DFT results

Q: What does r²SCAN+D3(BJ) give for C6H4F8N2O6 (space group P-1) (remark: doubtful)?
A: The m_h* (harmonic average over directions) is 5.860 mₑ.

Task: estimate the WC result for Pb2ZnOsO6 (space group I4/m) (remark: doubtful: it includes the strain energy of another functional's geometry).
Answer: heat of formation -1.26 eV per atom